Computed values

Within LAK on r²SCAN geometries, an In atom (neighbours O at 2.05, 2.11, 2.15, 2.15 and 2.26 Å; nearest metal Zn at 3.02 Å; 3.24 Å from the defect) at interstitial H (charge 0; as H on metal; nearest metals Zn at 1.7 Å, Zn at 1.8 Å, In at 2.4 Å, Zn at 2.5 Å and In at 3.2 Å) in InGaZnO4 in the amorphous phase (remark: a learned potential made the glass; this form is never the stable one in HSE06) is found to have a net s spin on the atom (in its PAW sphere) of -0.002 electrons, a net p spin on the atom (in its PAW sphere) of -0.002 electrons and a net d spin on the atom (in its PAW sphere) of 0.000 electrons.

A Ga atom (neighbours O at 1.80, 1.86, 1.89, 1.90 and 2.17 Å; nearest metal Zn at 2.84 Å; 2.58 Å from the defect) at interstitial H (charge 0; as H on metal; nearest metals Zn at 1.8 Å, Ga at 2.6 Å, Ga at 2.7 Å, Ga at 2.9 Å and Zn at 3.1 Å) in amorphous In-Ga-Zn-O (In:Ga:Zn = 2:3:1) was studied in LAK on r²SCAN geometries (remark: a learned potential made the glass; this form is never the stable one in HSE06), where its net s spin on the atom (in its PAW sphere) equals -0.002 electrons, its net p spin on the atom (in its PAW sphere) equals -0.003 electrons and its net d spin on the atom (in its PAW sphere) equals -0.001 electrons.